According to binary-encounter-Bethe (BEB) theory on Hartree-Fock orbitals with an ωB97M-V threshold, gaseous BO2 (name: boron dioxide) (remark: not checked against measurements) has a total electron-impact ionization cross section at 200 eV of 3.28 Å², a total electron-impact ionization cross section at 500 eV of 2.10 Å² and a total electron-impact ionization cross section at 1000 eV of 1.32 Å². According to rev-vdW-DF2//r²SCAN+rVV10, EtSH adsorbed on bare bixbyite In2O3(111) (coverage 0.56 per nm², intact) (remark: not checked against measurements; at best metastable, as a reacted form is lower in r2SCAN+rVV10) has an energy of adsorption, negative when adsorption is favorable of -0.87 eV. According to B2GP-PLYP-D3(BJ)//ωB97X-D3(BJ), the dissociative (e,2e) reaction of gas-phase RhClBr leading to neutral RhCl and the Br⁺ ion (remark: not checked against measurements) has a thermodynamic threshold energy at 0 K of 14.16 eV. At the HSE06 on r²SCAN geometries level, a Zn atom (neighbours O at 1.92, 1.95 and 2.00 Å; nearest metal Zn at 2.93 Å; 1.85 Å from the defect) at an O vacancy (charge +1; the missing O was bonded to 1 Ga and 3 Zn; nearest metals Ga at 1.8 Å, Zn at 1.9 Å, Zn at 2.1 Å, Zn at 2.6 Å and Zn at 3.3 Å) in non-crystalline In–Ga–Zn oxide with [In]:[Ga]:[Zn] = 1:3:6 (remark: not checked against measurements; a learned potential made the glass; the isotropic part lacks core polarization; this form is never the stable one in HSE06) shows an isotropic ⁶⁷Zn hyperfine coupling constant of 139 MHz, a zinc-67 principal hyperfine parameter A of smallest magnitude of 130 MHz, a zinc-67 principal hyperfine parameter A of intermediate magnitude of 133 MHz and a ⁶⁷Zn HFC tensor principal value of greatest magnitude of 155 MHz. According to scalar-relativistic PBE0, the Li + Se system (two neutral atoms in free space) (lowest electronic state found, head-on collision, by centre-of-mass energy) (remark: not checked against measurements) has a classical turning point at 1 eV of 1.534 Å, a classical turning point at 3 eV of 1.423 Å, a classical turning point at 10 eV of 1.206 Å, a classical turning point at 30 eV of 0.934 Å, a classical turning point at 100 eV of 0.667 Å and a classical turning point at 300 eV of 0.4674 Å. At the r2SCAN level, a Ga atom (bonded to 5 O; 3.85 Å from the defect) at an O vacancy holding one H (charge -1; as H on metal; the missing O was bonded to 1 In, 1 Ga and 2 Zn; nearest metals Zn at 1.9 Å, Ga at 1.9 Å, In at 2.3 Å, Zn at 2.4 Å and Ga at 3.5 Å) in low-density amorphous structure of InGaZnO4 at 5.53 grams per cubic centimetre (remark: not checked against measurements; a learned potential made the glass; it may ionize in a larger cell; metals trap two of the electrons, and in HSE06 such forms are almost never as stable as charge +1; without the cell's charged background, about 0.2 eV higher per unit of positive charge; with the core hole its sign may differ) shows an initial-state contribution to the Ga 1s binding energy shift from the average over Ga atoms in the defect-free film of -0.19 eV and an initial-state Ga 1s core-level binding energy shift relative to the same atom in the defect-free structure of -0.09 eV. According to r2SCAN, B on the Si site in silicon carbodiimide nitride (Aea2, No. 41) has a distance between B and its nearest neighbor N in the 0 charge state of 1.54 Å, a B displacement from the ideal lattice site, charge state 0 of 0.23 Å, a distance between B and its nearest neighbor N in the -1 charge state of 1.55 Å and a B displacement from the ideal lattice site, charge state -1 of 0.06 Å. According to RPBE//rev-vdW-DF2, MoO(H2O)N adsorbed on the Mo/N-terminated (001) surface of β-Mo2N (remark: the same calculation in rev-vdW-DF2 missed its lab check) has an E_form using solid Mo and NH3, H2O and H2 gases as references of -0.19 eV. At the r2SCAN level, an O atom (bonded to 2 In and 2 Zn; 3.39 Å from the defect) at an O vacancy holding one H (charge -1; as H on metal; the missing O was bonded to 1 Ga and 2 Zn; nearest metals Zn at 1.6 Å, Ga at 1.6 Å, Zn at 2.2 Å, Zn at 2.6 Å and In at 3.3 Å) in non-crystalline In–Ga–Zn oxide with [In]:[Ga]:[Zn] = 2:1:1 (remark: not checked against measurements; a learned potential made the glass; the structure isn't a minimum in HSE06; it may ionize in a larger cell; metals trap two of the electrons, and in HSE06 such forms are almost never as stable as charge +1; without the cell's charged background, about 0.2 eV higher per unit of positive charge; with the core hole its sign may differ) shows an initial-state contribution to the O 1s binding energy shift from the average over O atoms in the defect-free film of 0.22 eV and an initial-state O 1s core-level binding energy shift relative to the same atom in the defect-free structure of 0.20 eV. At the r²SCAN+rVV10 level, tBuOH adsorbed on Si0.5Ge0.5(100)-(2×1), with one H on each dimer atom (coverage 0.82 per nm², reacted: split into C4H9O (on Si) and H (on Ge), 1 O-H bond opened) (remark: not checked against measurements; one random arrangement of the alloy; other products may be lower) shows an adsorption energy of the reacted state relative to the gas-phase molecule (negative if exothermic) of -0.93 eV. According to HSE06, Se-substitutional P in freestanding ML 1T-SnSe2 (remark: the same atoms are lower as another defect; such values missed their lab check) has a (-1/+1) transition level above the valence band of 0.95 eV, a (-1/+1) transition level below the conduction band of 0.57 eV and a Fermi-level position of the +1/-1 charge-state transition, with the vacuum level as zero of -5.62 eV. At the r²SCAN+rVV10 level, hydroxyl-terminated m-HfO2 (-111), 2.3 terminal plus 2.3 bridging OH per nm², at a HCl coverage of 1.5 per nm² (1.31 nm² cell) (remark: from a provisional projection) shows a pre-modification mean ICOHP of the back bonds to O that survive, at surface Hf that becomes bonded to 1 added Cl of -4.50 eV and a post-modification mean ICOHP of surviving back bonds to O at surface Hf bonded to 1 added Cl of -4.36 eV. At the PBE0-D3(BJ)//ωB97X-D3(BJ) level, the dissociative (e,2e) reaction of gas-phase CuHF leading to neutral CuF and the H⁺ ion (remark: not checked against measurements) shows a thermodynamic threshold energy at 0 K of 15.57 eV. According to PBEsol, wurtzite-type Al0.75Sc0.25N substituted with zinc on 12.5% of the cation sites and compensating nitrogen vacancies on 4.17% of the nitrogen sites (stress-free, one quasi-random Al30Sc12Zn6N46 cell, uniform polarization reversal through the layered hexagonal structure) (remark: not checked against measurements) has an activation barrier for ferroelectric switching of 55.7 meV per formula unit and a reaction energy of polarization switching, E_final − E_initial, without dopant rearrangement of 2.7 meV per formula unit. At the r²SCAN+SOC + Boltzmann transport with a constant mean free path level, SnNiSc (Pnma, No. 62) (r2SCAN structure, axes b < a < c) (remark: not checked against measurements) shows a transverse orbital magnetoresistance ratio averaged over three axes for field times mean free path of 100 T nm of 2.6 %, a transverse orbital magnetoresistance ratio averaged over three axes for field times mean free path of 1000 T nm of 47 %, a longitudinal orbital MR ratio [ρ(B) − ρ(0)]/ρ(0) at Bℓ = 100 T nm, three-axis mean of 0.97 % and a longitudinal orbital MR ratio [ρ(B) − ρ(0)]/ρ(0) at Bℓ = 1000 T nm, three-axis mean of 15 %. At the LAK + defect scattering theory level, Ti at a substitutional site in ruthenium (P63/mmc, No. 194) shows a direction-averaged residual resistivity per atomic percent in the dilute limit of 3.95 μΩ cm per at.%. At the r²SCAN on r²SCAN+rVV10 geometries level, an N atom (in C9H16HfN2; bonded to 2 C and Hf) of the adsorbed product of the step O-Hf(C5H5)(NMe2)2* + H → O-Hf(C5H5)(NMe2)(NMeCH2)* + H2 (earlier: HfCp(NMe2)3 binds at O-H and loses NMe2 as HNMe2) on (101) face of alpha-cristobalite SiO2 carrying 4.9 hydroxyls per square nanometre as single silanols (coverage 0.61 per nm²) (remark: the product may have lower forms) shows a ground-state QTAIM charge of N of -1.35 e, a Bader atomic charge q(N) in the core-hole final state, hole charge counted of -1.24 e and an extra electrons in the adsorbate's Bader volumes with the core hole relative to the ground state (overestimate of charge transfer) of 0.11. At the rev-vdW-DF2//r²SCAN+rVV10 level, the reaction SiH3CH3(g) → SiH2CH3* + H* (dissociative adsorption) at the two atoms of one dimer (bare Si and bare Si) on clean Si(001)-2×1 (2.36 nm² cell) (remark: not checked against measurements) shows a ΔE_ads before reaction (negative if bound) of -0.56 eV and an energy of reaction, from isolated reactants to product of -2.12 eV. According to RPBE//rev-vdW-DF2, the reaction Mo(C2H5)F4* → MoF4* + C2H5* on Mo(110) (remark: this method puts whole depositions too far uphill) has a reaction energy with each species adsorbed separately of -0.71 eV. According to rev-vdW-DF2, TaCp adsorbed on Si-terminated TaSi2(10-12) has a net atoms-in-molecules (AIM) charge of the adsorbate of 0.73 e, a work function shift on adsorption at 1 adsorbate per 1.53 nm² of -0.63 eV and a harmonic ν_max of the adsorbate of 3159 cm^-1. At the PBEsol level, Ti on the Co site in cobalt monosilicide (P213, No. 198) (remark: it's magnetic in only some functionals) shows a local magnetic moment of the Ti defect atom, positive when parallel to the cell's total moment of 0.00 μB. At the HSE06 level, N in an interstitial position in β-gallium oxide (C2/m, No. 12) (net spin 1 μB at charge +4 and 0 μB at charge +3) (remark: the same atoms are lower as another defect; such energies were too low in their lab check) shows a vertical transition energy for radiative electron capture, initial charge state +4 of 1.72 eV. According to HSE06, Fe on the Mo site in 3R-molybdenum disulfide (remark: this method missed its lab check) has a most positive stable charge of 0.00 e. According to r²SCAN+rVV10, WCl5 adsorption complex on hydroxylated wz-ZnO(10-10) (3.0 terminal OH/nm², 3.0 bridging OH/nm², 3.0 H2O/nm²) (coverage 0.75 per nm², intact) (remark: a bond of the surface opens) has a net QTAIM charge of the adsorbate of -0.53 e, a change in vacuum level on adsorption of 1.41 eV and an absolute net spin population of the adsorbate from Hirshfeld analysis of 1.01 μB.